First-principles data

According to SevenNet-l3i5 (machine-learned potential), neutral antisite Zn on the In sublattice in In$_{2}$Zn (Fm$\bar{3}$m, No. 225) (24-atom simulation cell, Zn-rich chemical potentials) has an E$_{f}$ of 0.24 eV.
According to DSH, Rb2KRhCl6 (P-3m1) has a calculated widest band gap in the vicinity of the Fermi level of 6.683 eV and a calculated E$_{gap}$ (HOMO-LUMO) of 6.683 eV.
At the GGA-PBEsol level, F on the O site (4-fold site) in LaO$_{4}$Sb (C2/c, No. 15) (substituted fraction x = 1/16) shows a net magnetic moment of the simulation cell (spin only) of 0.926 μB and a maximum local spin moment of 0.137 μB.
At the DFT-LDA level, Br on the S site (next to 3 Mo) in ordered W$_{0.25}$Mo$_{0.75}$STe (P$\bar{6}$m2, No. 187) (substituted fraction x = 1/16) (remark: doubtful) shows a net magnetic moment of the simulation cell (spin only) of 0.127 μB and a maximum local spin moment of 0.038 μB.
According to r2SCAN+D3(BJ), Al$_{3}$Pd (Pnma, No. 62) has a ΔH$_{f}$ of -0.47 eV per atom.
According to GGA-PBEsol, ordered In$_{0.5}$Ga$_{0.5}$P (Cmmm, No. 65) has an atomic volume of 23.8 Å³ per atom.
At the HSE level, a (010)-oriented film of Nb$_{5}$Ni (~13 Å slab cut parallel to {110} of the cubic parent structure, with Ti occupying the outermost Nb sites) shows a mean density of states in a window of roughly ±0.2 eV centred on E$_{F}$ of 1.069 states/eV per atom.
According to r²SCAN, RbLiHgF6 (P312) has a mean density of states in a window of roughly ±0.2 eV centred on E$_{F}$ of 1.113 states/eV per atom.
According to HSE, the (100) surface plane of CsI$_{3}$Yb (Pnma, No. 62) (thickness t = 8.6 Å) (remark: 4f levels left out) has a calculated electronic band gap of 4.61 eV.
According to MACE-MPA-0 (machine-learned potential), a neutral Au vacancy in Au$_{4}$Ca$_{3}$La (Im$\bar{3}$m, No. 229) (32-atom supercell, referenced to the pure elements) has an E$_{f}$ of 1.55 eV.
According to GGA-PBEsol, the (10$\bar{1}$0) surface plane of PtSrZn (P$\bar{6}$2m, No. 189) (thickness t = 12.5 Å) has a mean density of states in a window of roughly ±0.2 eV centred on E$_{F}$ of 0.302 states/eV per atom.
At the PET-OMat-S (machine-learned potential) level, Cd on the Ge site in gamma-GeMg$_{2}$O$_{4}$ (substituted fraction x = 1/8) shows a substitutional energy of 6.02 eV.
According to MACE-MPA-0 (machine-learned potential), AuCo$_{2}$Zr$_{3}$ (P4/mmm, No. 123) has an atomic volume of 17.6 Å³ per atom.
According to GGA-PBEsol, Au$_{2}$InLa$_{3}$Mg$_{3}$ (P$\bar{6}$2m, No. 189) has a calculated electronic band gap of 0.00 eV.
According to HLE17, Sn on the Al site (site 4 of 5) in ordered In$_{0.375}$Al$_{0.625}$N (Cm, No. 8) (substituted fraction x = 1/10) (remark: doubtful) has a net magnetic moment of the simulation cell (spin only) of 0.333 μB and a maximum local spin moment of 0.049 μB.
At the PET-MAD-S 1.6 (machine-learned potential) level, Mo$_{5}$Nb$_{2}$Ti$_{2}$ (Immm, No. 71) shows an aggregate shear-wave velocity V$_{S}$ of 2.522 km/s and an elastic Debye temperature θ$_{D}$ of 332.0 K.